compound	symmetry	system	method	result
GaN (gallium(III) nitride)	-	Al-N pair (Al_Ga–N_i), charge +1, spin 1, about Cs symmetry, nucleus: Ga with 4 N at 1.90 to 1.98 Å, 2.68 Å from the atom with the most spin	PBEsol on HSE06 geometries	e²qQ/h for ⁶⁹Ga 44.7 MHz; atomic spin population (Voronoi partitioning) 0.039 electrons
β-Ga2O3	C2/m	C on O's site next to C on O's site, charge -1, spin 1/2, on the O site with 3 Ga at a mean 1.87 Å and the O site with 3 Ga at a mean 1.87 Å, about C2h symmetry, nucleus: Ga with 5 O at 1.96 to 2.25 Å and 1 C at 1.99 Å, 1.99 Å from the atom with the most spin, mean of 2 alike	hybrid DFT (HSE06)	e²qQ/h for ⁶⁹Ga -49.5 MHz; asymmetry parameter of the electric-field-gradient (EFG) tensor 0.43; atomic spin population (Voronoi partitioning) 0.001 electrons; integrated s spin density inside the atomic PAW sphere -0.005 electrons; integrated p spin density inside the atomic PAW sphere -0.002 electrons; d-orbital spin population in the atom's PAW sphere 0.003 electrons